Computed values

| formula | symmetry | system | method | remark | result |
|---|---|---|---|---|---|
| hexagonal Ta$_2$AlC | P6$_3$/mmc | vacancy-assisted Cd migration, on the Al sublattice, in a pair with one Al vacancy | RPBE on r2SCAN geometries | not checked against measurements; activation energies built on it missed their lab check | migration barrier within the (001) plane 0.66 eV; highest transition-state energy among the impurity hops, referenced to the ground-state impurity–vacancy complex 0.54 eV |
| In-Zn-O in the amorphous phase (In:Zn at. ratio 1:3) | - | In atom (with a share of the trapped electrons; neighbours O at 2.15, 2.15, 2.23 and 2.34 Å; nearest metal Zn at 2.70 Å; 2.08 Å from the defect) at an O vacancy (charge 0; the missing O was bonded to 2 In and 1 Zn; nearest metals Zn at 1.2 Å, In at 1.9 Å, In at 2.1 Å, Zn at 3.2 Å and Zn at 3.4 Å) | DFT (r2SCAN) | such values missed their lab check, which had only other elements; a learned potential made the glass | quadrupole coupling constant C_Q of ¹¹⁵In -213 MHz; EFG asymmetry parameter η 0.28 |
| SiH3SiH2 adsorbed on Mo(321) precovered with 10.8 F per nm² | - | 1.11 nm² cell | r2SCAN+rVV10//rev-vdW-DF2 | the same calculation in rev-vdW-DF2 missed its lab check on clean surfaces; an adsorbed state may be short-lived; an adsorbate has partly split | change in adsorption energy relative to the clean surface (positive = weaker binding) 2.78 eV |
| α-cristobalite SiO$_2$(101) surface with 4.9 single silanol groups per nm² | - | C atom (in a molecule with no bond to the surface; bonded to 2 H, N and C) of intact adsorbed HNEtMe, coverage = 0.61/nm2 | PBEsol ΔSCF on r2SCAN+rVV10 geometries | not checked against measurements; at best metastable, as a reacted form is lower | core-level C 1s binding-energy shift (relative to C bonded to 2 H, N and C in gaseous HNEtMe) 0.26 eV |
| 4H-SiC(11$\bar{2}$0) with 14.9 S per nm² adsorbed onto the initially bare surface | - | in-plane supercell area: 1.07 nm2 | RPBE//r2SCAN+rVV10 | a rebuilt layer, which a real surface needn't reach; r2SCAN+rVV10 missed its lab check on level shifts | surface-modification-induced change in vacuum level relative to the electrostatic potential at the slab center 0.39 eV |
| bare (111)-oriented iridium surface | - | surface Ir atom (bonded to 9 Ir, and to N and Ti of the adsorbate; 0.2 Å above the adsorbate-free surface's top heavy atom) beside the adsorbed product of the step Ti(NMe2)3* → Ti(NMe2)2* + NMe2* (earlier: Ti(NMe2)4 dissociates at its bond to NMe2), coverage = 0.98/nm2 | PBEsol ΔSCF on r2SCAN+rVV10 geometries | its lab check passed, but had no case like this; the product may have lower forms | Ir 4f7/2 core-level binding energy relative to E$_F$ (calibrated against one experimental peak) 60.72 eV; ΔE$_B$(Ir 4f7/2) relative to the substrate line -0.09 eV |
| (0001)-oriented β-Si$_3$N$_4$ with 6.0 NH$_2$ and 6.0 NH surface species per nm² | - | band of the N-H stretch of hydrogen-bonded NH2 bonded to Si (the higher in wavenumber of 2 such; one mode per cell) at the reacting site after the step N-HfCl(NH2)2* + NH3 → N-Hf(NH2)3* + HCl (earlier: HfCl4 binds at N-H and loses Cl as HCl, then NH3 replaces the grafted group's Cl with NH2, releasing HCl (twice)), slab model with a cell area of 1.5 nm² | DFT (PBEsol) | such values missed their lab check in r2SCAN+rVV10; the product may have lower forms | harmonic frequency 3152 cm⁻¹ |
| wurtzite AlN | P63mc | Ti on Al's site next to Zn on Al's site, in its lowest form at each charge | DD-r2SCAN | its two charges lie on unlike sites or axes; not checked against measurements | acceptor level (0/-1) above E$_v$ 4.51 eV; rate of change with pressure of E$_T$ − E$_V$ for the (0/-1) level 16 meV/GPa; pressure dependence of the (0/-1) level depth below E$_C$, d(E$_C$ − E$_T$)/dP 28 meV/GPa |
| Pd atom occupying an Ru site in amorphous Ru$_{72}$B$_{28}$ | - | site-averaged | DFT (r2SCAN) | this method missed its lab check; a learned potential made the glass; some hops differ from the host atom's; sites were chosen for an easy hop of the host's atom | relative activation energy for vacancy hopping vs Ru (barrier difference less binding) -0.68 eV |
| interstitial H in amorphous Sn-Zn oxide (Sn:Zn = 2:1) | - | mean over sites | HSE06 (relaxed in HSE06) | a learned potential made the glass; not checked against measurements; in r2SCAN it would probably ionise first at most sites; a larger cell would probably lower r2SCAN's barrier at some sites | lowest barrier for a single H hop between metal atoms, charge state -1 0.83 eV |
| amorphous Al$_2$O$_3$ surface at a coverage of 7.2 OH per nm² | - | surface O atom (bonded to H and 2 Al; donating an H bond to O; 2.5 Å below the adsorbate-free surface's top heavy atom) beside intact adsorbed W(CO)6, coverage = 0.90/nm2 | r2SCAN+rVV10 | one small patch, and a learned potential made the glass; the surface is metastable, as it has a lower form; a bond of the surface opens | d(O–H) 1.03 Å; length of the shortest oxygen–aluminum bond 1.79 Å; longest O-Al bond distance 1.80 Å; hydrogen-bond distance from the donated H to the O acceptor 1.54 Å |
| amorphous In-Ga-Zn oxide (In:Ga:Zn = 1:2:1) | - | In atom (bonded to 5 O; 3.12 Å from the defect) at an O vacancy (charge +2; the missing O was bonded to 2 In, 1 Ga and 1 Zn; nearest metals Ga at 2.1 Å, In at 2.3 Å, Zn at 2.6 Å, In at 3.1 Å and Zn at 3.3 Å) | LAK on r2SCAN geometries | such values missed their lab check, which had only other elements; a learned potential made the glass | quadrupole coupling constant C_Q of ¹¹⁵In -354 MHz |